Computed values

1. InGaZnO4 in a low-density amorphous state at 5.53 g/cm³, In atom (bonded to 6 O; to 5 O without the defect; 3.19 Å from the defect) at an O vacancy holding one H (charge +1; as H on metal; the missing O was bonded to 2 In and 1 Zn; nearest metals In at 1.9 Å, In at 2.0 Å, In at 3.2 Å, Zn at 3.4 Å and In at 3.4 Å): r²SCAN (remark: such values missed their lab check, which had only other elements; a learned potential made the glass; includes a lasting rearrangement of the glass) C_Q (e²qQ/h) of ¹¹⁵In -394 MHz, electric field gradient asymmetry parameter 0.51